Formula  Method  Remark  Result
GaAs0.5Sb0.5/In0.375Al0.625As on InP(001)  HSE06 + spin-orbit coupling  -  CBO (second layer relative to the first layer) 0.186 eV; VBO (first layer relative to the second layer) 0.684 eV; calculated band gap Eg of the first layer 0.741 eV; calculated band gap Eg of the second layer 1.611 eV
indium phosphide (110) covered by Ni₅Ga₃  DFT-r2SCAN  -  interfacial energy σ 0.91 J m-2
ScCu on GaN(0001)  r2SCAN with HSE06 band edges  this method failed its lab check  barrier height ΦBn 0.59 eV; barrier height ΦBp 2.56 eV
diamond(110) covered by PdCoO₂  r2SCAN with HSE06 band edges  this method failed its lab check  barrier height ΦBn 3.46 eV; barrier height ΦBp 1.84 eV